ωB97M-V//ωB97X-D3(BJ) gives Sc(N(CH3)2)3 + H → Sc(CH3NCH2)(N(CH3)2)2 + H2 (gas-phase abstraction) (remark: this method missed its lab check on transition metals' reaction enthalpies) a reaction enthalpy at 298 K of -91.7 kJ/mol, a Gibbs energy of reaction at 100 °C and 1 bar of -102.9 kJ/mol, a Gibbs energy of reaction at 200 °C and 1 bar of -106.1 kJ/mol, a Gibbs energy of reaction at 300 °C and 1 bar of -109.4 kJ/mol and a Gibbs energy of reaction at 400 °C and 1 bar of -112.7 kJ/mol.
r²SCAN+rVV10 predicts that a substrate-free Hf0.5Zr0.5O2 film 6 cation layers thick, cut parallel to the (111) plane of the monoclinic P21/c crystal (Hf and Zr in alternate planes, bare, doped with 2 N for O and 1 O vacancy per 49 Å² cell, dopants in the middle layers) (remark: not checked against measurements) has a solution energy (taking up NH3 and giving off H2O) of 3.324 eV per N and a magnitude of the change on doping in the vacuum-level step of 0.00 eV.
PBEsol ΔSCF on HSE06+D3(BJ) geometries gives a Hf atom (bonded to 5 O at 1.93 to 2.12 Å; 2.5 Å from the defect's centre; 2.0 Å into the amorphous HfO2 from the interface) at an O vacancy (charge +2; 2.1 Å into the amorphous HfO2 from the interface) in a stack of monolayer WS2 capped with amorphous HfO2 (remark: atoms' shifts narrowly missed their lab check; one small model of the interface; includes a wider rearrangement of the stack; the frozen core made Hf's shifts 21% too large in test molecules) a core-level Hf 4f binding-energy shift (relative to the mean line inside the amorphous HfO2 without the defect) of 0.24 eV, an initial-state part of the Hf 4f shift (relative to the mean line inside the amorphous HfO2 without the defect) of 0.19 eV and a final-state (screening) part of the Hf 4f shift (relative to the mean line inside the amorphous HfO2 without the defect) of 0.05 eV.
LAK on r²SCAN geometries gives an O atom (bonded to 1 Ga and 2 Zn; 3.72 Å from the defect) at an O vacancy (charge 0; the missing O was bonded to 1 In and 3 Zn; nearest metals In at 1.8 Å, Zn at 1.9 Å, Zn at 2.1 Å, Zn at 2.7 Å and Zn at 3.7 Å) in amorphous indium gallium zinc oxide with an atomic ratio of In:Ga:Zn = 5:1:6 (remark: such values missed their lab check; a learned potential made the glass) a quadrupole coupling C_Q of ¹⁷O of 3.57 MHz.
HSE06 on r²SCAN geometries gives an H atom (neighbours In at 1.80 Å (which has 4 O), In at 2.04 Å (5 O); nearest O at 2.51 and 2.78 Å) at an O vacancy holding two H (charge 0; as two H on metals; the missing O was bonded to 2 In and 1 Zn; nearest metals Zn at 2.0 Å, In at 2.2 Å, In at 2.5 Å, Zn at 2.7 Å and In at 3.5 Å) in amorphous In-Zn-O with In:Zn = 5:1 (remark: such values missed their lab check, which had only other elements; a learned potential made the glass; includes a lasting rearrangement of the glass) a quadrupole coupling C_Q of ²H of 0.076 MHz and a field-gradient asymmetry η of 0.06.
HSE06 ΔSCF on r²SCAN+rVV10 geometries predicts that an O atom (in C2CoNO3; bonded to N) of the adsorbed product of the step Co(CO)3(NO) → Co(CO)2(NO)* + CO on β-Si3N4(0001) with 6.0 NH2 and 6.0 NH per nm² (coverage 0.67 per nm²) (remark: not checked against measurements; the product may have lower forms; less sure, as electrons probably drifted into a level that the hole pulls down) has a core-level O 1s binding-energy shift (relative to O bonded to N in gaseous Co(CO)3(NO)) of -3.18 eV.
ωB97M-V//ωB97X-D3(BJ) predicts that gaseous TePh2 (name: diphenyltellurium) (remark: not checked against measurements) has a vertical ionization energy of 7.43 eV and an adiabatic ionization energy of 7.33 eV.
PBEsol gives the solute Co on the (111) surface of Ir [Fm-3m] (unreconstructed, with the B step (close-packed, with a triangular microfacet), on the vicinal (332) surface with terraces 12.5 Å wide, one Co per 8.1 Å of step, relative to Co in place of a top-layer Ir atom in the terrace's middle) (remark: not checked against measurements) a site energy (in place of a step-edge Ir atom) of -0.34 eV, a site energy (in place of a top-layer Ir atom at the step's foot) of 0.17 eV, a site energy (attached to the step as an adatom, with the extra Ir atom at the bulk's energy) of 0.12 eV and a site energy (as an adatom on the terrace, with the extra Ir atom at the bulk's energy) of 0.83 eV.
HISS predicts that Sn on Al's site in α-Al2O3 [R-3c] (net spin 1 μB at charge 0 and 0 μB at charge -1) (remark: one charge is never the lowest (negative U); this method missed its lab check) has a transition level above valence band (0/-1) of 6.47 eV and a transition level below conduction band (0/-1) of 2.98 eV.
PBEsol on HSE06 geometries predicts that a substitutional Zr impurity at the Hf site next to N at an interstitial site in monoclinic HfO2 (charge 0, spin 1/2, about C1 symmetry, nucleus: O with 3 Hf at 2.15 to 2.24 Å and 1 Zr at 2.27 Å, 2.76 Å from the atom with the most spin) (remark: this charge is never the stable one) has an isotropic ¹⁷O hyperfine coupling a of -13.5 MHz, an axial ¹⁷O hyperfine coupling b (A∥ = a + 2b) of -5.69 MHz, a quadrupole coupling eQVzz/h of ¹⁷O of -0.69 MHz and a net spin on the atom (in its Voronoi cell) of 0.037 electrons.
a collision-limit estimate on CCSD(T)//PBE0-D3(BJ) with Lindemann falloff predicts that the gas-phase reaction Ru(Me-amd)2(CO)2 → Ru(Me-amd)(CO)2 + Me-amd (Me-amd: N,N'-dimethylacetamidinate) (remark: not checked against measurements; the program warned about an electronic state) has a log10 of an upper bound on the rate constant in s⁻¹ (300 °C, in 100 Pa of N2) of -8.1.
HSE06 + one-dimensional multiphonon theory gives a substitutional Cu impurity at the Ga site in GaP (net spin 2 μB at charge 0 and 1 μB at charge -1) (remark: the carrier changes its orbital on the way; from an extrapolated curve; other routes probably dominate; such values missed their lab check badly, and real capture can be far faster) a direct multiphonon capture cross-section at 300 K (hole capture at charge -1) of 9.1e-15 cm², a direct multiphonon capture cross-section at 150 K (hole capture at charge -1) of 4.8e-15 cm², a direct multiphonon capture cross-section at 450 K (hole capture at charge -1) of 1.5e-14 cm², a direct multiphonon capture coefficient at 300 K (hole capture at charge -1) of 1.3e-07 cm³/s and an activation energy of the capture cross-section near 300 K (hole capture at charge -1) of 0.03 eV.